Q: What does r2SCAN give for the AlGa$_{4}$N$_{2}$As$_{3}$ (11$\bar{2}$0) surface in R3m (3.7 Å thick) (remark: doubtful: it includes the strain energy of another functional's geometry)?
A: The E$_{surf}$ is 0.17 J/m².

Q: What does SCAN+rVV10 give for Zr substituting for Nb (site 2 of 3) in Nb5Cr in Cmmm (2.22% Zr) (remark: doubtful)?
A: The density of states within about 0.4 eV of the Fermi energy is 1.198 states/eV per atom.

Task: estimate the HSE06 result for a neutral yttrium-on-vanadium antisite defect in scheelite-type VYO$_{4}$ (24-atom simulation cell, with respect to the elemental phases) (remark: doubtful: it includes the strain energy of another functional's geometry).
Answer: E$_{form}$ 3.74 eV

Task: estimate the Stillinger-Weber (force field) result for Cd3Zn3S2Te3Se in Pm.
Answer: arithmetic mean of the Voigt and Reuss shear moduli 27.90 GPa, E$_{Hill}$ 72.74 GPa, frequency of the highest optical mode at Γ in the computed cell 410.9 cm-1, mixing energy relative to Cd$_{3}$Zn$_{3}$S$_{2}$Se$_{4}$ and Cd$_{3}$Zn$_{3}$S$_{2}$Te$_{4}$ in the Pm structure -3.426 meV atom⁻¹, VRH Poisson's ratio 0.303 and polycrystalline P-wave velocity 4.257 km s⁻¹

Task: estimate the PBEsol+DMFT result for Rh$_{5}$CoMo$_{2}$ in Amm2.
Answer: largest local d moment surviving at long times in the paramagnet 0.454 Bohr magnetons, instantaneous d-shell moment (maximum over sites) 1.790 Bohr magnetons and effective mass enhancement 1.328

Q: What does PBEsol give for the InMgBa$_{4}$ (110) surface in P4/mmm (9.0 Å thick)?
A: The E$_{vac}$ − E$_{F}$ is 2.64 eV.

Task: estimate the HSE06 result for the (110) surface of Hf3RuPd2 in P4/mmm (9.0 Å film).
Answer: E$_{vac}$ − E$_{F}$ 3.99 eV

Task: estimate the r2SCAN result for Zn substituting for Ga in Sc2ZrGa2 in P4/mbm (1 in 12).
Answer: density of states within about 0.4 eV of the Fermi energy 1.048 states/eV per atom

Q: What does rVV10 give for a neutral titanium-site vacancy in TiClI$_{2}$ in Ama2 (32-atom simulation cell, with respect to the elemental phases) (remark: doubtful)?
A: The E$_{form}$ is 1.92 eV.

Task: estimate the r2SCAN result for the MnW$_{3}$V$_{4}$ (110) surface in P4/mmm (4.2 Å thick).
Answer: E$_{vac}$ − E$_{F}$ 4.72 eV

Task: estimate the HISS result for the CuIrO$_{4}$ (110) surface in I4$_{1}$md (8.8 Å thick).
Answer: valence band maximum below the vacuum level 7.65 eV

Task: estimate the HSE06 result for the Zn$_{9}$Sc$_{2}$Ca (100) surface in C2/m (12.8 Å thick) (remark: doubtful: it includes the strain energy of another functional's geometry).
Answer: E$_{surf}$ 1.22 J/m²

Task: estimate the PBEsol result for the (10-10) surface of CrPdAs in P-62m (5.6 Å film).
Answer: E$_{vac}$ − E$_{F}$ 4.56 eV

Q: What does r2SCAN+rVV10 give for substitutional iron on the rhodium site (next to 3 Pt, 6 Rh and 3 Ru) in Pt$_{5}$Rh$_{2}$Ru$_{7}$ in P3m1 (25% Fe-doped) (remark: doubtful)?
A: The total spin moment m$_{s}$ of the cell is 2.396 Bohr magnetons.

Task: estimate the TPSS result for a neutral Rh-on-Mg antisite (next to 3 Ag, 4 Au, 6 Mg and 1 Rh) in Mg4RhAu2Ag in R-3m (32-atom cell, from the pure elements) (remark: doubtful: it includes the strain energy of another functional's geometry).
Answer: E$_{form}$ 1.24 eV

Task: estimate the HSE06 result for In$_{2}$Al$_{2}$Mo$_{2}$Sc in Imm2.
Answer: V/N 18.2 Å^3/atom

Q: What does HSE06 give for the (001) surface of Y2ZnSn in P21/m (7.9 Å film) (remark: doubtful: it includes the strain energy of another functional's geometry)?
A: The E$_{surf}$ is 1.32 J/m².

Q: What does r2SCAN give for a neutral scandium-site vacancy in ReSc$_{6}$O$_{12}$ in R$\bar{3}$ (calculated in a cell of 38 atoms) (remark: doubtful: the cell isn't fully relaxed)?
A: The total spin moment m$_{s}$ of the cell is 1 Bohr magnetons and the maximum local spin moment is 0.468 Bohr magnetons.

Task: estimate the r2SCAN result for substitutional rubidium on the barium site in monoclinic TaBiBa$_{2}$O$_{6}$ (site fraction 1/8).
Answer: unit cell dimension a 10.47 angstrom, lattice constant b 6.046 angstrom, unit cell dimension c 6.092 angstrom, average distance from the dopant site to its 5 nearest neighbors 3.028 angstrom and change in cell volume per atom -0.447 %

Q: What does SevenNet-l3i5 (machine-learned potential) give for RhCo2Ni in P4mm (remark: without LO-TO splitting)?
A: The ω$_{max}$(Γ) is 285 cm-1.

Task: estimate the r2SCAN+rVV10 result for the (110) surface of Mg2Rh in I4/mmm (4.5 Å film).
Answer: calculated VBM–CBM gap 0.00 eV

When HoTlS2 (R-3m) is measured, a = 4.04, c = 22.46 Å (alpha-NaFeO2 type).
Task: estimate the PBEsol result for HoTlS2 in R-3m (remark: not the ground state).
Answer: unit cell dimension a 3.962 angstrom, unit cell dimension c 21.83 angstrom, crystallographic density D$_{x}$ 7.273 g/cm³, mean NN distance 2.826 angstrom and minimum interatomic distance 2.715 angstrom

Q: What does HSE06 give for substitutional molybdenum on the cobalt site in Co$_{3}$Si in P6$_{3}$/mmc (site fraction 1/18)?
A: The substitution energy is 0.01 eV.

Task: estimate the r2SCAN result for substitutional hafnium on the tantalum site (site 2 of 2) in NbTaP$_{2}$ in C2 (site fraction 1/9).
Answer: substitution energy -0.41 eV